Computed values

ordered BeGeP0.5Sb0.5As [#1], P1-ordered, unlike-pair fraction 67%; hybrid DFT (HSE06) (remark: doubtful: a label or description may not fit the structure that was computed); calculated energy gap: 1.00 eV
ordered In0.75Ga0.25Sb [#166]; hybrid DFT (HSE06); calculated energy gap: 0.00 eV
2H-MoTe2 [#194], -0.75% biaxial strain parallel to (11-20); DFT (LDA); calculated energy gap: 0.58 eV [observed: unstrained MoTe2 (P63/mmc): band gap 1.0 eV (indirect, bulk)]
Zr4Rh4SbAs3 [P-43m]; WC; calculated energy gap: 1.20 eV
Ac2SeTeH2 [#164]; TASK; calculated energy gap: 3.36 eV
C16H14IN3Se2 [P1]; r2SCAN+D3(BJ); calculated energy gap: 2.63 eV
Cu3POSe3 [#8]; hybrid DFT (HSE06); calculated energy gap: 1.30 eV
ZrNi2Si2 [#139]; HSE12; calculated energy gap: 0.00 eV
L12 VRh3; PBEsol+DMFT; calculated energy gap: 0.00 eV
ordered Pt2Ge0.5Si0.5 [#123]; PBEsol+SOC; calculated energy gap: 0.00 eV
NbGe7C8 [#156], lattice fixed to that of NbSi7C8; DFT (LDA); calculated energy gap: 0.00 eV
HfPdMn [#107]; HISS; calculated energy gap: 0.00 eV
MnCu4S5 [I-4], +2% biaxial strain in the (001) plane, other dimensions held; hybrid DFT (HSE06); calculated energy gap: 0.00 eV
Pb3SnMgTe5 [#160], ε_[11-20] = -3%, uniaxial; N12-SX; calculated energy gap: 0.79 eV
IF5 [#36], pressure: 2 GPa; GW (G0W0 from r2SCAN); calculated energy gap: 8.34 eV
Mn4P3 [#12]; r2SCAN+rVV10; calculated energy gap: 0.00 eV
GeSb2S4 [#119]; vdW-DF3-opt1; calculated energy gap: 0.00 eV
Nb2Os3Sn2 [#160]; PBEsol+DMFT; calculated energy gap: 0.00 eV
Hf3Co6B3Si2Ge [#42]; hybrid DFT (HSE06); calculated energy gap: 0.00 eV
MgIn2Te4 [I422], at 4 GPa; DFT (PBEsol); calculated energy gap: 0.00 eV
LuNi2 Laves phase; hybrid DFT (HSE06); calculated energy gap: 0.00 eV
CoPd3 [R-3m]; DFT (PBEsol); calculated energy gap: 0.00 eV
CaPdPO6 [#149], (0001) plane strained biaxially by -3.6%, remaining dimensions unchanged; r2SCAN+rVV10; calculated energy gap: 0.00 eV
CaMgO4 [#148], P-1-ordered, unlike-pair fraction 50%; N12-SX; calculated energy gap: 5.74 eV
MgPt4PdSb [#123], +0.75% biaxial strain parallel to (001); DFT (PBEsol); calculated energy gap: 0.00 eV
TaNb2MoC4 [#8], shear strain of +5.4% between the [100] and [010] directions; HSEsol; calculated energy gap: 0.00 eV
Zr8Cu2FeNi [#89], shear strain of +1.8% between the [001] and [110] directions; BEEF-vdW; calculated energy gap: 0.00 eV
WRu8 [#139]; r2SCAN+rVV10; calculated energy gap: 0.00 eV
Lu6AsS4 [#63]; hybrid DFT (HSE06); calculated energy gap: 0.00 eV
Sn2PSe2 [#166]; r2SCAN+rVV10; calculated energy gap: 0.00 eV
NbCo3Ge2 [#194]; AM05; calculated energy gap: 0.00 eV
LiNbRuPb [#216]; hybrid DFT (HSE06); calculated energy gap: 1.13 eV